Simulation summary

## LaNiO6At in P312, #149, neutral interstitial F atom (F(i)), 27-atom cell, from the pure elements
DFT-PBEsol results
formation energy: -1.56 eV

## Sc2Ru3Ni in R-3m, #166, neutral interstitial O atom (O(i)), 24-atom cell, from the pure elements
DFT-PBEsol results
formation energy: -1.55 eV

## La4CoSnBi in P21/m, neutral Sn vacancy, 28-atom cell, from the pure elements
DFT-r2SCAN results
formation energy: 3.17 eV

## Ba3Zr2TaO9 in P-3m1, neutral Zr-on-Ba antisite (site 2 of 2), 30-atom cell, from the pure elements
DFT (LDA) results
remark: doubtful: it includes the strain energy of another functional's geometry
formation energy: 4.02 eV

## La4SbP2Se in P2/m, #10, neutral P interstitial (P(i)), 32-atom cell, from the pure elements
DFT-r2SCAN results
formation energy: 1.57 eV

## TiNi4Au in F-43m, #216, neutral Ti vacancy (V(Ti)), 24-atom cell, from the pure elements
r²SCAN-L results
remark: doubtful: it includes the strain energy of another functional's geometry
formation energy: 4.14 eV

## Ba5Ga5Sn in P-6m2, #187, neutral Ba interstitial (Ba(i)), 33-atom cell, from the pure elements
SevenNet-l3i5 (machine-learned potential) results
formation energy: 2.30 eV

## CaMg4Sn3 in P4/mmm, #123, neutral Ca-on-Sn antisite (Ca(Sn)) (8-fold site), 32-atom cell, from the pure elements
SCAN results
remark: doubtful: it includes the strain energy of another functional's geometry
formation energy: 3.50 eV

## HCuOF in P2_1/c, #14, neutral F vacancy (V(F)), 32-atom cell, from the pure elements
TM results
remark: doubtful: it includes the strain energy of another functional's geometry
formation energy: 3.59 eV

## CdZn7SeTe7 in Pm, #6, neutral interstitial H atom (H(i)), 32-atom cell, from the pure elements
DFT-HSE06 results
remark: doubtful: it includes the strain energy of another functional's geometry
formation energy: 2.51 eV

## NbCr4Ga in F-43m, #216, neutral Nb vacancy (V(Nb)), 24-atom cell, from the pure elements
r²SCAN+rVV10 results
formation energy: 5.02 eV

## Rb2CuTaS4 in Fddd, #70, neutral Ta-on-Cu antisite (Ta(Cu)), 32-atom cell, from the pure elements
DFT-PBEsol results
formation energy: 1.01 eV

## Pb6S3Se2Te in P-3m1, neutral Se-on-S antisite (site 2 of 2), 36-atom cell, from the pure elements
DFT-PBEsol results
formation energy: 0.05 eV

## BaCa3Pd8 in P3m1, #156, neutral interstitial N atom (N(i)), 36-atom cell, from the pure elements
DFT-r2SCAN results
formation energy: 0.52 eV

## LuCr4Al8 in I4/mmm, #139, neutral interstitial H atom (H(i)), 26-atom cell, from the pure elements
mBEEF results
remark: doubtful: it includes the strain energy of another functional's geometry
formation energy: -0.21 eV

## Cd5Zn3Se8 in Cm, #8, neutral Se vacancy (V(Se)) (site 8 of 8), 32-atom cell, from the pure elements
PET-OMAD-S+D3(BJ) (machine-learned potential) results
formation energy: 2.57 eV

## Fe2CoSnN in P4/mmm, #123, neutral Co-on-Sn antisite (Co(Sn)), 30-atom cell, from the pure elements
DFT-PBEsol results
formation energy: 0.17 eV

## TaCo2Al5 in I4/mmm, #139, neutral Ta vacancy (V(Ta)), 40-atom cell, from the pure elements
DFT-r2SCAN results
formation energy: 1.62 eV

## Mg2HgZn2Se5 in Cm, #8, neutral Zn vacancy (V(Zn)) (site 1 of 2), 30-atom cell, from the pure elements
SOGGA results
remark: doubtful: it includes the strain energy of another functional's geometry
formation energy: 3.40 eV

## FePtCu2 in I-4m2, #119, neutral Pt-on-Cu antisite (Pt(Cu)) (site 1 of 2), 32-atom cell, from the pure elements
DFT-PBEsol results
formation energy: -0.21 eV

## CaPt2ZnSi in P4/nmm, #129, neutral Zn interstitial (Zn(i)), 30-atom cell, from the pure elements
DFT (LDA) results
remark: doubtful: it includes the strain energy of another functional's geometry
formation energy: 1.34 eV

## Zr2S3Te in C2/m, neutral S vacancy (site 1 of 3), 36-atom cell, from the pure elements
rVV10 results
formation energy: 3.56 eV

## TiRh4Zn2Ga in P4/mmm, #123, neutral Zn-on-Ga antisite (Zn(Ga)), 32-atom cell, from the pure elements
r²SCAN+SOC results
formation energy: 0.72 eV

## BaPd2GeAs in I4/mmm, #139, neutral Ge-on-As antisite (Ge(As)), 30-atom cell, from the pure elements
SevenNet-0 (machine-learned potential) results
formation energy: 0.33 eV

## In7GaSe6S2 in P1, #1, neutral In vacancy (V(In)) (site 5 of 7), 32-atom cell, from the pure elements
r²SCAN+rVV10 results
remark: doubtful: it includes the strain energy of another functional's geometry
formation energy: 2.53 eV

## RbBrCl2 in R-3m, neutral Br-on-Cl antisite, 48-atom cell, from the pure elements
DFT-HSE06 results
remark: doubtful: it includes the strain energy of another functional's geometry
formation energy: 0.21 eV

## Ta2AlC in R3m, #160, neutral Ta interstitial (Ta(i)), 28-atom cell, from the pure elements
SevenNet-l3i5 (machine-learned potential) results
remark: doubtful: the cell, or its vacuum, may be too small for this result
formation energy: 1.51 eV

## TaPt3Se6Te2 in P3m1, #156, neutral Te-on-Pt antisite (Te(Pt)) (site 3 of 3), 36-atom cell, from the pure elements
r²SCAN+rVV10 results
remark: doubtful: it includes the strain energy of another functional's geometry
formation energy: 1.80 eV

## IrCuAl2 in Fm-3m, #225, neutral Ir-on-Cu antisite (Ir(Cu)), 32-atom cell, from the pure elements
DFT-r2SCAN results
formation energy: -1.73 eV

## Hf6Zr2C3N5 in Cm, #8, neutral C vacancy (V(C)) (site 3 of 3), 48-atom cell, from the pure elements
DFT-HSE06 results
remark: doubtful: it includes the strain energy of another functional's geometry
formation energy: 1.78 eV

## MgAc2O4 in I4/mmm, #139, neutral Ac vacancy (V(Ac)), 35-atom cell, from the pure elements
DFT (LDA) results
remark: doubtful: it includes the strain energy of another functional's geometry
formation energy: 11.34 eV

## RbKAgP in P2_1/m, #11, neutral interstitial Li atom (Li(i)), 32-atom cell, from the pure elements
PET-OMat-S (machine-learned potential) results
formation energy: 0.82 eV